First-principles data

crystal	symmetry	functional	average electron effective mass [m₀]
YCuHfS4	Imma	DFT-r2SCAN	0.27
Cs4Y3NpTe8	R-3m	r2SCAN+rVV10	0.52
BaCo(PO4)2	R-3	r2SCAN+U	16.00
silver tetraiodozincate	Pmn2_1	r2SCAN+rVV10	0.26
Zn2P4O12·8H2O	P-1	DFT-r2SCAN	0.51
Na2Sr(CO3)2	R-3	DFT-r2SCAN	0.63
Cu2Al2Se3S	C2	DFT-r2SCAN	0.19
C17H16INO2	P2_1	r2SCAN+rVV10	5.00
Bi3SbS6	P2_1/m	r2SCAN+rVV10	0.32
TlSc(SO4)2	P-3m1	DFT-r2SCAN	1.60
CsAmPS4	P2_1/m	r2SCAN+rVV10	0.67
SrBiAuTe3	P2_1/m	r2SCAN+rVV10	0.30
C7H6O2	P2_1/c	r2SCAN+rVV10	17.00
Rb3Tm2SbTe6	C2/m	r2SCAN+rVV10	1.40
CsTiSn2Cl8	P-1	r2SCAN+U+rVV10	9.80
Ba2AlH7	C2/c	DFT-r2SCAN	1.50